DFT results

We ran r2SCAN+U on the orthorhombic CuMnVO4 (010) surface [#63] (on: cation) and found that its adsorption energy of H2O on a metal or metalloid ion is -0.89 eV, its adsorption energy of NH3 on a metal or metalloid ion is -0.95 eV and its adsorption energy of H2O on a metal or metalloid ion less that of NH3 is 0.06 eV.
We ran optB86b-vdW on monoclinic BiCuO2 [#11] and found that its formation energy is -0.99 eV/atom.
When trigonal Ba3Nb6Si4O26 [#157] is calculated with r²SCAN, the formation energy is -3.11 eV/atom.
When rhombohedral WB6O12 [#148] is calculated with r²SCAN, the computed band gap is 3.89 eV.
When orthorhombic ScVO3 [#73] is calculated with r²SCAN (remark: the magnetic order is undecided), the largest atomic moment is 1.55 μB, the magnetisation is 0.42 T and the lead of parallel spins over the best other order is -2 meV per magnetic atom.
We ran r²SCAN on the monoclinic Ag2Al2TeS3 (11-1) surface [#5] and found that its surface energy is 0.45 J/m2.
We ran r²SCAN on tetragonal KNa3B16P20 [#115] and found that its computed band gap is 1.76 eV.
We ran r²SCAN on tetragonal Li2HfZrCo2Si2 [#115] and found that its shear modulus is 95 GPa and its Young's modulus is 236 GPa.
We ran r²SCAN on Ca2GeO4 [Pnma] and found that its depth of the self-trapped hole's level is 2.01 eV and its hole self-trapping energy is 0.77 eV.
When triclinic AgBi2TaTe2O10 [#2] is calculated with HSE, the computed band gap is 3.73 eV.
We ran HSE on orthorhombic Cu3PSe3S [#31] and found that its computed least direct gap is 1.41 eV and its computed band gap with spin-orbit coupling is 1.35 eV.
When K2Zr3N4Te [P4/nmm] (elements: metals) is calculated with r²SCAN, the energy of the cheapest swap of two unlike atoms is 0.97 eV.
We ran r2SCAN+rVV10 on monoclinic Pb4HfTi3O16 [#13] and found that its net magnetic moment is 0.00 μB/atom.
We ran r²SCAN on NaBa4O4 [I4/m] (remark: the magnetic order is undecided) and found that its net magnetic moment is 0.11 μB/atom.
When Ta4GaSiB4 [P2/c] is calculated with r²SCAN, the formation energy is -0.65 eV/atom.
We ran r²SCAN on double perovskite La2MgZrO6 and found that its volume is 13.2 Å³/atom.
When the (001) surface of Ra2CdO3 [Immm] is calculated with HSE06, as a correction to r2SCAN+rVV10 (remark: about 0.7 eV more on a face of like energy; the crystal distorts in a learned potential), the ionisation energy by HSE06 is 3.28 eV and the electron affinity by HSE06 at the most stable face is 1.70 eV.
We ran HSE06, as a correction to r2SCAN+rVV10 on the cubic Fr3SbTe3 (100) surface [#198] (remark: about 0.6 eV more on a face of like energy) and found that its ionisation energy by HSE06 is 4.30 eV and its electron affinity by HSE06 is 1.86 eV.
We ran r2SCAN+U on rhombohedral CeYAl2O6 [#155] and found that its volume is 10.5 Å³/atom.
We ran r²SCAN on the hexagonal Mg2CuZn3 (10-10) surface [#194] and found that its surface energy is 1.16 J/m2.
We ran r2SCAN+rVV10 on the (001) surface of Ca4Bi2O [I4/mmm] and found that its surface energy is 0.53 J/m2.
We ran r2SCAN+rVV10 on trigonal LiRu2Cu [#164] and found that its formation energy is 0.11 eV/atom.
When monoclinic Au2Ti5Sn17O48 [#5] is calculated with r2SCANh, the computed band gap is 1.32 eV.
When orthorhombic Sr2NbO4 [#64] is calculated with r²SCAN, the formation energy is -3.04 eV/atom.